Mn₂Ge (I4/mmm)
functional: GGA-PBEsol
density of states within about 0.4 eV of the Fermi energy: 0.994 states/eV per atom
spin polarisation near the Fermi level: 17.75 %
largest local spin magnetic moment μ_spin: 2.314 μB

(001)-oriented BaInSb surface (Pnma), 9.9 Å thick layer
functional: mBEEF
remark: doubtful
vacuum work function: 3.61 eV

Hf₃VO₈ (C2/m), neutral vacancy on the O sublattice (v_O) (site 3 of 3), 36-atom supercell
functional: GGA-PBEsol
density of states within about 0.4 eV of the Fermi energy: 0.300 states/eV per atom
spin polarisation near the Fermi level: 99.69 %
cell spin magnetic moment: 5 μB
largest local spin magnetic moment μ_spin: 1.332 μB

Nb₂AlC MAX phase (P6₃/mmc), La dopant on a Nb site (La_Nb), 1 out of 16
functional: GGA-PBEsol
substitution energy: 3.04 eV

CaSb2F12 (P-1), sheet, 2 layers
functional: HISS+SOC
calculated band-gap energy: 8.78 eV

K₂HSBr (P2₁/m), Ba dopant on a K site (Ba_K) (7-fold site), 1 out of 12
functional: optB88-vdW
remark: doubtful: the moment doesn't fit the electron count, so bands are partly filled on this k-mesh
calculated widest gap in the density of states around EF: 3.330 eV
calculated energy separation between the highest filled and lowest empty states: 0.000 eV

ordered Cd₀.₂Zn₀.₈Te (Cm)
functional: vdW-DF-cx
calculated band-gap energy: 1.08 eV

Pb₅SnS₅Te (P3m1), neutral Li interstitial defect (Liᵢ), supercell size: 36 atoms, reference: pure elements
functional: r2SCAN+rVV10
E_form: -0.75 eV

Ta₄NbGe₃ (I4/mcm)
functional: r2SCAN meta-GGA
lattice parameter a: 10.13 Å
length of lattice vector c: 5.136 Å
crystallographic density Dx: 13.03 g/cm³
mean nearest-neighbour (NN) spacing: 2.651 Å
min. internuclear distance: 2.568 Å

Ta₄Mo₂ZnGa₃ (Amm2)
functional: AM05
remark: doubtful: it includes the strain energy of another functional's geometry
formation energy referenced to the P4/mbm phases of Ta₂MoGa₂ and Ta₂MoZn₂: -25.52 meV atom⁻¹

(010)-oriented Pd₅Te surface (Cmmm), 11.5 Å thick layer
functional: r2SCAN meta-GGA
mean nearest-neighbour (NN) spacing: 2.736 Å
slab thickness d between the centres of the outermost atoms: 9.393 Å
min. internuclear distance: 2.694 Å

Mg₂C₃ (C2/m)
functional: HSE06 hybrid DFT
calculated widest gap in the density of states around EF: 2.332 eV
calculated energy separation between the highest filled and lowest empty states: 2.332 eV

HfGe₂Si₃N₈ (C2/m), Ga dopant on a Si site (Ga_Si) (6-fold site), 1 out of 6
functional: MS1
remark: doubtful: it includes the strain energy of another functional's geometry
substitution energy: 2.73 eV

(010)-oriented Ta₅Cr surface (Cmmm), 13.6 Å thick layer
functional: WC
remark: doubtful: it includes the strain energy of another functional's geometry
γ_surf: 2.72 J/m²

(110)-oriented Ta₂NbRu surface (Fm3̄m), 9.0 Å thick layer
functional: HSE06 hybrid DFT
calculated band-gap energy: 0.00 eV

CsAgO (I4/mmm), neutral vacancy on the Ag sublattice (V_Ag), 36-atom supercell
functional: DD-RSH-CAM
cell spin magnetic moment: 1 μB